crystal, case, method, remark, result
"OH-terminated SiO2(101) (α-cristobalite, single silanols, 4.9 OH nm⁻²)", "etch step (*O)3SiF + CHF3(g) → (*O)2SiF2 + *OCHF2 (CHF3 breaking the Si-O back bond), in-plane cell area of 1.63 nm²", transition-state theory on RPBE//r2SCAN+rVV10, r2SCAN+rVV10 missed its lab check on barriers, log10 of the reaction rate per free site in s⁻¹ from the gas phase at 1 Torr and 25 °C -52.1; log10 of the reaction rate per free site in s⁻¹ from the gas phase at 1 Torr and 250 °C -29.0; log10 of the reaction rate per free site in s⁻¹ from the gas phase at 1 Torr and 600 °C -16.5
Si(100)-(2×1) passivated with one F per dimer atom (two per dimer), "etch step (*Si)2(*SiF)Si• + C2F6(g) → (*Si)2(*SiF)SiF + CF3(CF2)(g) (the dangling bond taking F from C2F6), cell area 1.18 nm²", transition-state theory on r2SCAN+rVV10, this method missed its lab check on barriers; semilocal DFT tends to lower or remove radicals' barriers, "log10 of the reaction rate per free site (s⁻¹) from the gas at 1 Torr and 25 °C -10.7; log10 of the reaction rate per free site (s⁻¹) from the gas at 1 Torr and 250 °C -5.2; log10 of the reaction rate per free site (s⁻¹) from the gas at 1 Torr and 600 °C -2.0; lg(k/s⁻¹) at 25 °C, reactant already adsorbed -4.4; lg(k/s⁻¹) at 250 °C, reactant already adsorbed 3.1; lg(k/s⁻¹) at 600 °C, reactant already adsorbed 7.2"